Calculated properties

Ge₂O₈TaY (I4̄m2), uniaxially strained by +4.5% along [001], zero transverse strain
functional: LAK
electron effective mass: 1.83 m_e

C₂H₅O₃Re (P2₁/c), P = 3 GPa
functional: rVV10
electron effective mass: 3.27 m_e

C₈H₁₈N₂Te₄ (C2/m), under biaxial strain of -1.5% in the (100) plane
functional: HSE12
electron effective mass: 1.22 m_e

ZnH12TeO9 (R3), at 3 GPa
functional: PBEsol+U
electron effective mass: 1.63 m_e

WMoS3Se, sheet, +1% uniaxial strain in its plane, at right angles to a shortest lattice vector
functional: r2SCAN
electron effective mass: 0.38 m_e

C₃₄H₁₆ (P2₁/c), under biaxial strain of -2.25% in the (001) plane
functional: r²SCAN+D3(BJ)
electron effective mass: 1.14 m_e

Mg₆TiSe₈ (magnesium titanium selenide) (Fm3̄m)
functional: r2SCAN
electron effective mass: 1.23 m_e

Al5PSb4 (I-4), at 3 GPa
functional: HSE06
remark: doubtful
electron effective mass: 0.32 m_e

Mg2CdZnS4 (P3m1), +2.4% biaxial strain in the (0001) plane
functional: TASK
electron effective mass: 0.32 m_e

GeO₄Ti (P4̄m2), using the HfGeO₄ cell parameters
functional: SCAN
electron effective mass: 0.33 m_e

Li₃VTe₄ (lithium vanadium telluride) (P4̄3m)
functional: TASK
electron effective mass: 2.15 m_e

Li₃CuI₄ (lithium copper iodide) (Amm2)
functional: r²SCAN+SOC
electron effective mass: 0.29 m_e

GaAl3P2Sb2 (Amm2)
functional: PBEsol
electron effective mass: 0.13 m_e

BaNa2GeSSe3 (P1)
functional: BEEF-vdW
electron effective mass: 0.50 m_e

C₄H₁₂F₄O₂Se₂Sn₂ (P1̄)
functional: rVV10
electron effective mass: 1.20 m_e

CH6BF4N3 (R3m), at 3 GPa
functional: mTASK
electron effective mass: 2.83 m_e

low cristobalite (silica), strained +1.5% in shear between [001] and [110]
functional: PBEsol+D3
electron effective mass: 0.60 m_e
lab value: SiO2 (amorphous): electron mass 0.5 m_e (film, tunnelling effective mass, thermally grown thin oxide, Fowler-Nordheim tunnelling)

PSe₂ (C2)
functional: rev-vdW-DF2
remark: doubtful: it relaxed to a cell whose proportions differ from the given one's by over 8%
electron effective mass: 0.70 m_e

CuMnO₂ (copper manganese oxide) (P1̄), under biaxial strain of +2% in the (001) plane
functional: r2SCAN
electron effective mass: 1.06 m_e

RbKCdTe (rubidium potassium cadmium telluride) (F4̄3m)
functional: MGGAC
electron effective mass: 0.41 m_e

Ag₂BiGaS₄ (silver bismuth gallium sulfide) (I4̄2m)
functional: PBEsol
electron effective mass: 0.60 m_e

tungsten(VI) oxide (P4̄2₁m)
functional: r2SCAN
remark: doubtful
electron effective mass: 0.37 m_e
lab value: WO3 (P21/c): electron mass 0.9 m_e (298 K, approximate value)

fluorine (Cmce)
functional: LDA
electron effective mass: 3.18 m_e

CsKS (cesium potassium sulfide) (Pnma), using the RbKS cell parameters
functional: SCAN
electron effective mass: 0.31 m_e

CCl₂La₂ (P3̄m1)
functional: r²SCAN+D3(BJ)
electron effective mass: 0.59 m_e

ordered Ge₀.₅Si₂.₅N₄ (F4̄3m)
functional: AM05
electron effective mass: 0.41 m_e

MgHg4Zn2S7 (Imm2)
functional: r2SCAN
electron effective mass: 0.11 m_e

Bi2SO6 (Cmce)
functional: r2SCAN
electron effective mass: 0.90 m_e

CdAuF₅ (cadmium gold fluoride) (P1̄)
functional: r2SCAN
remark: doubtful
electron effective mass: 4.23 m_e

m-zirconium dioxide, strained +4.5% in shear between [010] and [100]
functional: LAK
remark: doubtful: the k-points may have missed a band edge, or a crossing of bands
electron effective mass: 2.19 m_e

Ba2SnTe3 (C2/c), -1.5% biaxial strain in the (001) plane
functional: r2SCAN
remark: doubtful
electron effective mass: 0.28 m_e

H₁₆Na₂O₁₂S (P1̄)
functional: vdW-DF-C09
electron effective mass: 0.53 m_e